compound & symmetry & method & remark & difference between the lowest direct and fundamental band gaps (E_dir − E_g) in DD-r2SCANH [eV] \\
\hline
MgAl2GeN4 & I-42m & DD-r2SCANH with spin-orbit coupling & - & 0.00 \\
CaAlO(BO3) & No. 37 & DD-r2SCANH & - & 0.00 \\
Zn4OS3 & No. 215 & DD-r2SCANH with spin-orbit coupling & - & 0.00 \\
La3SbO7 & No. 63 & DD-r2SCANH with spin-orbit coupling & - & 0.33 \\
Sr2SnSe4 & Ama2 & DD-r2SCANH with spin-orbit coupling & - & 0.00 \\
Ag2MgSiTe4 & No. 82 & DD-r2SCANH with spin-orbit coupling & - & 0.00 \\
ordered ZnTe0.8Se0.2 & No. 44 & DD-r2SCANH with spin-orbit coupling & - & 0.00 \\
PbTb2Te4 & P2/m & DD-r2SCANH & 4f levels left out & 0.03 \\
2H-SiC & - & DD-r2SCANH & - & 1.94 \\
Rb2Ag2ZrS4 & No. 21 & DD-r2SCANH with spin-orbit coupling & - & 0.47 \\
LiCaGaF6 & No. 163 & DD-r2SCANH with spin-orbit coupling & - & 0.05 \\
AgZn3GaSe5 & P1 & DD-r2SCANH with spin-orbit coupling & - & 0.00 \\
calcite LuBO3 & - & DD-r2SCANH with spin-orbit coupling & - & 0.33 \\
Pb2Ti3O8 & No. 12 & DD-r2SCANH with spin-orbit coupling & - & 0.22 \\
Al2Ge2O7 & P21/c & DD-r2SCANH with spin-orbit coupling & - & 0.00 \\
rhombohedral HoOF & - & DD-r2SCANH & 4f levels left out & 0.00 \\